Computed values

At the DFT-r2SCAN level, ZnIn₄Bi₂ in #139 shows a ΔE_f of 0.0 eV atom⁻¹.
According to full matrix elements in PBEsol, on HSE06's bands, CoAu₂AlO₄ in #164 (carriers: holes) has a full-matrix-element hole mobility of 300 cm2/V·s.
According to r2SCAN+rVV10, TmTe in Fm-3m has a bulk modulus of 76 GPa. When it is measured, the bulk modulus is 38 GPa (single crystal, 300 K, from (c11+2c12)/3).
According to DFT-r2SCAN, ordered Hf₀.₅Zr₀.₅ in #187 has an average volume per atom of 23 A^3/atom.